Simulation summary

Compound	System	Method	Remark	Thermodynamically stable charge state for all Fermi levels in the gap of amorphous In3GaZn2O8 [e]
an O vacancy with added NH near the interface of amorphous Al2O3 on amorphous In3GaZn2O8	0.4 Å into the amorphous Al2O3 from interface 1	HSE06	one site in one model; shallow levels aren't counted	0.00
V_O near the a-HfO2/a-In3GaZn2O8 interface	0.1 Å into the amorphous HfO2 from interface 1	HSE06	one site in one model; shallow levels aren't counted; a lower structure may be missing	2